## AuCm3O6 (space group No. 2)
r2SCAN results
electron DOS effective mass: 3.4 m₀
N_C (300 K): 1.6e+20 per cm³
gap to the next-higher conduction band in the same spin channel: 0.35 eV
hole effective mass: 4.6 m₀
density-of-states mass m_d* for holes: 5.2 m₀
effective density of states in the valence band at 300 K: 3e+20 per cm³

## HfZr2Pd (space group No. 123)
r2SCAN results
Hf 5d PDOS per atom integrated over occupied states: 3.1
band center ε_5d − E_F of occupied Hf states: -1.31 eV
Zr 4d PDOS per atom integrated over occupied states: 3.0
band center ε_4d − E_F of occupied Zr states: -1.71 eV
Pd 4d PDOS per atom integrated over occupied states: 9.2
band center ε_4d − E_F of occupied Pd states: -3.74 eV

## BaLa2Fe2O7 (space group No. 139)
HSE06 results
calculated E_g: 3.73 eV

## C12H6F2N2O4Zn (space group No. 43)
r2SCAN+rVV10 results
intralayer electron effective mass: 8.4 m₀
electron DOS effective mass: 11 m₀
N_C (300 K): 9.4e+20 per cm³
CB1–CB2 separation: 0.00 eV
hole effective mass: 14 m₀
hole eff. mass (in-plane): 13 m₀